| Crystal | Space group | System | Functional | Remark | Result | experiment |
|---|---|---|---|---|---|---|
| Li3Rh | P63/mmc | - | r2SCAN | - | shear modulus of elasticity 14 GPa; Young's modulus 37 GPa | - |
| Ir3VTaMgSb3 | Cm, monoclinic | - | r2SCAN | - | bulk elastic modulus 164 GPa | - |
| Bi2Se2S | Pnma, orthorhombic | - | HSE06+D3 | - | computed bandgap 1.39 eV | - |
| GaZr2 | I4/mcm, tetragonal | - | r2SCAN | - | magnetic moment per atom 0.00 μB per atom | - |
| Nb4Ti4Ba4KRb3O24 | R3m, rhombohedral | - | HSE06 | - | computed band gap in the presence of spin-orbit coupling 3.85 eV | - |
| Y2CaS3 | P63/mmc, hexagonal | - | r2SCAN | - | bulk elastic modulus 83 GPa | - |
| ScBeSi | P63/mmc | spin-orbit: if heavy | phonons alone in r2SCAN, at 300 K | - | phonon-limited electrical resistivity at room temperature (r2SCAN, including any spin-orbit correction) 14.18 μΩ cm; electronic mean free path ℓ at room temperature from r²SCAN, with any spin–orbit coupling correction included 9.6 nm | - |
| Sc2O3 | R-3c | - | HSE06 | - | computed bandgap 6.04 eV | Sc2O3 (cubic, Ia-3): band gap 6.0 eV |
| LiNi2Al | Fm-3m | (110) surface | r2SCAN | - | workfunction 4.19 eV | - |
| MnTiGe | P-62m, hexagonal | - | revTPSS | - | E_f -0.60 eV per atom | - |
| Sn3ZnO7 | Pmn21, orthorhombic | - | r2SCAN | - | ρ_calc 6.71 g cm⁻³; E_compound − E_competing phases 13 meV atom⁻¹; cohesive energy per atom 4.64 eV per atom | - |
| Cu2ZnSnO4 | C2/m | - | HSE06 | - | cell volume per atom 12.5 Å^3/atom | - |
| Nd14Bi6O15 | Immm | - | r2SCAN+rVV10 | - | ρ_calc 7.74 g cm⁻³; E_compound − E_competing phases 52 meV atom⁻¹; total density of states (TDOS) at EF 0.13 per eV per atom | - |
| Mn7CuLiTe12 | P-3m1, trigonal | - | r2SCAN | - | bulk elastic modulus 45 GPa | - |
| PdCs6H2 | P-3m1, trigonal | - | r2SCAN+rVV10 | the magnetic order is undecided | highest magnetic moment on any atom 0.02 μ_B; net magnetization 0.01 T; unsigned degree of spin polarisation at EF 5 % | - |
| AlMnBaF7 | C2/c, monoclinic | - | r2SCAN+U, with HSE06's ε∞ | - | highest zone-centre phonon wavenumber with the longitudinal-optical (LO) correction 691 1/cm; Pekar factor 1/ε∞ − 1/ε_0 0.361 | - |